* Cu2MgZnP4O14 (C2): BEEF-vdW (remark: doubtful: it includes the strain energy of another functional's geometry) energy relative to the composition-weighted average of CuZnP2O7 and CuMgP2O7 in their C2/c forms -1.957 meV/atom